{"compound": "bare Ru(0001)", "system": "dicarbonyl(cyclopentadienyl)(ethyl)ruthenium adsorbed on a full inhibitor layer of acetic acid (bound by AcOH → C2H3O2* + ½ H2; 7.6 per nm²), less one molecule per cell,, 1.57 nm² cell", "method": "transition-state theory on optB88-vdW//r2SCAN+rVV10", "remark": "not checked against measurements; with estimated vibrations", "log10[k_des,mol (s⁻¹)] at 150 °C": 11.7, "log10[k_des,mol (s⁻¹)] at 250 °C": 12.9}
{"compound": "amorphous Al2O3 with 7.2 OH per 100 Å² of surface", "system": "tetrakis(dimethylamido)hafnium adsorbed on a full inhibitor layer of aniline (bound by aniline + OH* → C6H6N* + H2O; 4.5 per nm²), 1.11 nm² surface unit cell", "method": "transition-state theory on ωB97M-V//r2SCAN+rVV10", "remark": "not checked against measurements; one patch of a glass that a learned potential made; the slab has a lower form; with estimated vibrations", "log10[k_des,mol (s⁻¹)] at 150 °C": 10.6, "log10[k_des,mol (s⁻¹)] at 250 °C": 12.3}
{"compound": "methylated amorphous SiO2 (a model of SiOCH), with 2.8 Si-CH3 and 1.4 OH per nm², carrying the product of O-H* + Ru(C6H6)(chd) → O-Ru(C6H6)(chd·H)*", "system": "H2 adsorbed, 1.45 nm² cell", "method": "transition-state theory on HSE06-D3(BJ)//r2SCAN+rVV10", "remark": "not checked against measurements; one patch of a glass that a learned potential made; the slab may have a lower form", "log10[k_des,mol (s⁻¹)] at 150 °C": 12.9, "log10[k_des,mol (s⁻¹)] at 250 °C": 12.9, "log10[k_des,mol (s⁻¹)] at 350 °C": 12.9, "log10[k_des,mol (s⁻¹)] at 450 °C": 12.9}
{"compound": "N-MoCl4* on amorphous Si3N4 (4.3 NH2 nm⁻², 4.3 NH nm⁻²) formed from MoCl5 and N-H* by HCl elimination", "system": "H2 adsorbed, 1.16 nm² surface unit cell", "method": "transition-state theory on rev-vdW-DF2//r2SCAN+rVV10", "remark": "not checked against measurements; one patch of a glass that a learned potential made; the precursor's own reaction is doubtful; the slab has a lower form", "log10[k_des,mol (s⁻¹)] at 150 °C": 12.7, "log10[k_des,mol (s⁻¹)] at 250 °C": 12.7, "log10[k_des,mol (s⁻¹)] at 350 °C": 12.6, "log10[k_des,mol (s⁻¹)] at 450 °C": 12.6}
{"compound": "clean (100) surface of TiN", "system": "tricarbonyl(2,3-dimethylbutadiene)ruthenium adsorbed on a full inhibitor layer of acetylacetone (enol) (bound by Hacac → C5H7O2* + ½ H2; 3.4 per nm²), less one molecule per cell,, 1.78 nm² surface unit cell", "method": "transition-state theory on optB88-vdW//r2SCAN+rVV10", "remark": "not checked against measurements; its electronic state is in doubt; with estimated vibrations", "log10[k_des,mol (s⁻¹)] at 150 °C": 12.6}
{"compound": "H/Si(100)-(2×1) at one H per dimer atom", "system": "dichlorobis(cyclopentadienyl)hafnium adsorbed, 1.18 nm² surface unit cell", "method": "transition-state theory on r2SCAN+rVV10", "remark": "not checked against measurements", "log10[k_des,mol (s⁻¹)] at 150 °C": 12.2}
{"compound": "Co(0001) (clean surface)", "system": "tricarbonyl(trimethylenemethane)ruthenium adsorbed on a full inhibitor layer of acetylacetone (enol) (bound by Hacac → C5H7O2* + ½ H2; 2.7 per nm²), 1.47 nm² surface unit cell", "method": "transition-state theory on r2SCAN+rVV10", "remark": "not checked against measurements; with estimated vibrations", "log10[k_des,mol (s⁻¹)] at 150 °C": 12.4}
{"compound": "W(110) (clean surface)", "system": "tetrakis(dimethylamido)hafnium adsorbed on a full inhibitor layer of isopropanol (bound by iPrOH → C3H7O* + ½ H2; 4.0 per nm²), 1.48 nm² surface unit cell", "method": "transition-state theory on r2SCAN+rVV10", "remark": "not checked against measurements; with estimated vibrations", "log10[k_des,mol (s⁻¹)] at 150 °C": 11.6}
{"compound": "amorphous TiO2 with 4.1 OH per 100 Å² of surface", "system": "H2 adsorbed on a full inhibitor layer of acetylacetone (enol) (bound by Hacac + OH* → C5H7O2* + H2O; 2.0 per nm²), 1.46 nm² surface unit cell", "method": "transition-state theory on rev-vdW-DF2//r2SCAN+rVV10", "remark": "r2SCAN+rVV10 missed its lab check on layers' densities and losses; one patch of a glass that a learned potential made", "log10[k_des,mol (s⁻¹)] at 450 °C": 13.1}
{"compound": "Cu(111) (clean surface)", "system": "(cyclopentadienyl)tris(dimethylamido)hafnium adsorbed on a full inhibitor layer of methanesulfonic acid (bound by MeSO3H → CH3SO3* + ½ H2; 5.4 per nm²), 1.48 nm² surface unit cell", "method": "transition-state theory on optB88-vdW//r2SCAN+rVV10", "remark": "not checked against measurements; the reference layer relaxed to a lower form; with estimated vibrations", "log10[k_des,mol (s⁻¹)] at 150 °C": 9.3, "log10[k_des,mol (s⁻¹)] at 250 °C": 11.2, "log10[k_des,mol (s⁻¹)] at 350 °C": 12.5}
{"compound": "amorphous HfO2 with 6.7 OH per 100 Å² of surface", "system": "HfI4 adsorbed on a full inhibitor layer of acetylacetone (enol) (bound by Hacac + OH* → C5H7O2* + H2O; 3.3 per nm²), 1.19 nm² surface unit cell", "method": "transition-state theory on ωB97M-V//r2SCAN+rVV10", "remark": "not checked against measurements; one patch of a glass that a learned potential made; the adsorbed precursor has a lower state, perhaps behind a barrier; with estimated vibrations", "log10[k_des,mol (s⁻¹)] at 150 °C": 11.1, "log10[k_des,mol (s⁻¹)] at 250 °C": 12.4}
{"compound": "amorphous MoO3 with an OH density of 4.1 nm⁻², as a model of native Mo oxide", "system": "H2 adsorbed, 1.46 nm² surface unit cell", "method": "transition-state theory on rev-vdW-DF2//r2SCAN+rVV10", "remark": "not checked against measurements; one patch of a glass that a learned potential made", "log10[k_des,mol (s⁻¹)] at 450 °C": 13.2}